Computed values

| compound | space group | functional | result |
|---|---|---|---|
| BaTe2 (barium ditelluride) | C2/m | r2SCAN+rVV10 | effective mass of electrons 0.33 m0 |
| BaZn3(CO3)4 | R32 | r2SCAN | energy spacing of the two uppermost valence bands 0.39 eV |
| CoSb(PO4)2 | P-1 | r2SCAN+U shifted to the HSE06 gap | direct-transition absorption onset at α = 1 × 10⁴ cm⁻¹ 3.26 eV; calculated energy difference ΔE (absorption onset minus band gap) 0.23 eV; direct-transition absorption onset at α = 10 × 10⁴ cm⁻¹ 5.43 eV; α at 589 nm (direct transitions only) 0.00 per μm; ideal solar cell efficiency for a 0.5 μm thick absorber with direct absorption only 2.2 % |
| Nb12ZnIn3 | Pmmm | r2SCAN | unscreened free-carrier plasma energy ħω_p 3.18 eV; smallest principal value of unscreened ħω_p 2.98 eV; lowest-energy plasmon 18.71 eV; negative of the ratio of the real to the imaginary part of the permittivity at 633 nm 0.21; solar absorptivity of the opaque material 36 %; T_vis of a 10 nm film 19 % |
| SrCaPd2Ga2 | P-3m1 | r2SCAN | bulk elastic modulus 54 GPa |
| Cu2NiSn | Pmmn | r2SCAN | Cu 3d PDOS per atom integrated over occupied states 9.8; centre of gravity of the occupied Cu 3d states with respect to the Fermi energy -3.32 eV; Ni 3d PDOS per atom integrated over occupied states 9.0; centre of gravity of the occupied Ni 3d states with respect to the Fermi energy -1.68 eV; Sn 5s PDOS per atom integrated over occupied states 1.5; centre of gravity of the occupied Sn 5s states with respect to the Fermi energy -8.44 eV |
| Mn3Ga4 | C2/m | r2SCAN | mean Bader charge on manganese atoms 0.33 e; mean Bader charge on gallium atoms -0.25 e |
| Cs2RbIrBr6 | Fm-3m | r2SCAN+rVV10 | main component V_zz of the EFG tensor at Cs 0.00 ×10²¹ V/m²; main component V_zz of the EFG tensor at Rb 0.00 ×10²¹ V/m²; main component V_zz of the EFG tensor at Ir 0.00 ×10²¹ V/m²; main component V_zz of the EFG tensor at Br 38.6 ×10²¹ V/m²; asymmetry parameter η of the Br EFG tensor 0.00; unsigned quadrupole coupling constant (QCC) of Br 288 MHz |
| Sr6Ni2RuO12 | C2/m | HSE06 | calculated band gap in one spin channel 2.85 eV |
| Y8ZnIn3 | P63mc | r2SCAN | magnetic polarization J 0.083 T; spin polarization at the Fermi level 40 % |
| C3H10CdNO7P | Cc | r2SCAN+rVV10 | N 2p PDOS per atom integrated over occupied states 3.6; centroid of the occupied N 2p PDOS (E_VBM = 0) -6.90 eV; H 1s PDOS per atom integrated over occupied states 0.5; centroid of the occupied H 1s PDOS (E_VBM = 0) -5.93 eV; Cd 4d PDOS per atom integrated over occupied states 10; centroid of the occupied Cd 4d PDOS (E_VBM = 0) -5.57 eV |
| Nd3IrO7 | P21/c | r2SCAN shifted to the HSE06 gap | static refractive index n(0) 2.34; optical dielectric constant 5.47; optical constant n at 589 nm 2.48; long-wavelength Δn 0.116; birefringence at 589 nm 0.151; direct-transition absorption onset at α = 1 × 10⁴ cm⁻¹ 1.91 eV |
| Co3PdPt12 | P4/mmm | r2SCAN | Co 3d PDOS per atom integrated over occupied states 7.5; centre of gravity of the occupied Co 3d states with respect to the Fermi energy -2.78 eV; Pd 4d PDOS per atom integrated over occupied states 9.2; centre of gravity of the occupied Pd 4d states with respect to the Fermi energy -2.79 eV; Pt 5d PDOS per atom integrated over occupied states 9.0; centre of gravity of the occupied Pt 5d states with respect to the Fermi energy -3.54 eV |
| CaNi2AsN | Cmcm | HSE06 | calculated band-gap energy 0.0 eV |
| MgZnTi2O6 | R3 | r2SCAN | bulk elastic modulus 186 GPa |
| PbZr(BO3)2 | R-3c | r2SCAN | energy spacing of the two uppermost valence bands 0.00 eV |